Computed values

Ca2RhF8 (space group C2/m)
functional: HSE12s
net magnetic moment μ: 0.09 μ_B/atom

CdZn5S5Se (space group Cm), neutral sulfur vacancy defect (site 1 of 5), 36-atom cell
functional: DFT (r2SCAN)
average outward relaxation of the first-neighbor shell around the defect: -0.221 Å
displacement d_max of the most displaced host atom: 0.966 Å

Ba5Ag (space group P4/mmm), (110) facet, 8.8 Å film
functional: DFT (PBEsol)
γ_surf: 0.38 J m⁻²

Sr2Pt4Zn3Ga (space group C222), gold substituting for zinc (4-fold site), 1 in 9
functional: MS-B86bl
remark: doubtful: it includes the strain energy of another functional's geometry
energy of substitution: 0.61 eV